DFT results

We ran PBEsol on FeIr3 (space group P4/mmm, No. 123) (+2.4% isotropic strain within the (110) plane) and found that its strain component in the direction normal to (110) is -1.156 %.
When HfThCl8 (space group I-4m2, No. 119) (+0.5% isotropic strain within the (110) plane) is calculated with r2SCAN, the strain component in the direction normal to (110) is -0.424 %.
When chalcopyrite-type ZnSnSb2 (+1.5% isotropic strain within the (110) plane) is calculated with r2SCAN, the strain component in the direction normal to (110) is -0.839 %.
When InAl2P2As (space group I-4m2) (-3% biaxial strain in the (110) plane) is calculated with r2SCAN, the strain component in the direction normal to (110) is 2.921 %.
When HfCoGe2 (space group P4/nmm, No. 129) (+1.5% isotropic strain within the (110) plane) is calculated with r2SCAN, the strain component in the direction normal to (110) is -0.743 %.
We ran r2SCAN on ordered AlP0.5As0.5 (space group P-4m2, No. 115) (-2% isotropic strain within the (110) plane) and found that its strain component in the direction normal to (110) is 1.885 %.
When ScAl5N6 (space group P-4m2, No. 115) (+1.6% isotropic strain within the (110) plane) is calculated with r2SCAN, the strain component in the direction normal to (110) is -1.895 %.
We ran r2SCAN on ordered AlP0.4As0.6 (space group I-4m2, No. 119) (-1% isotropic strain within the (110) plane) and found that its strain component in the direction normal to (110) is 0.947 %.
We ran r2SCAN on AuCuIn4 (space group P4/mmm, No. 123) (+1% isotropic strain within the (110) plane) and found that its strain component in the direction normal to (110) is -1.008 %.
We ran r2SCAN on K2LiScI2Br4 (space group I4/m, No. 87) (+0.75% isotropic strain within the (110) plane) and found that its strain component in the direction normal to (110) is -0.612 %.
We ran r2SCAN on La2PdZnAs2O2 (space group P-4m2, No. 115) (+0.8% isotropic strain within the (110) plane) and found that its strain component in the direction normal to (110) is -0.642 %.
When anatase-type ZrO2 (space group I41/amd) (-1.2% biaxial strain in the (110) plane) is calculated with r2SCAN, the strain component in the direction normal to (110) is 1.521 %.
We ran r2SCAN on IrIn6 (space group P4/mmm, No. 123) (-3% isotropic strain within the (110) plane) and found that its strain component in the direction normal to (110) is 3.877 %.
We ran r2SCAN on RuCoNiAl3 (space group P4mm, No. 99) (-2% isotropic strain within the (110) plane) and found that its strain component in the direction normal to (110) is 1.130 %.
When Y2O2Te (space group I4/mmm, No. 139) (-0.8% isotropic strain within the (110) plane) is calculated with PBEsol, the strain component in the direction normal to (110) is 0.426 %.
When D022 NbAl3 (-1.6% isotropic strain within the (110) plane) is calculated with r2SCAN, the strain component in the direction normal to (110) is 0.435 %.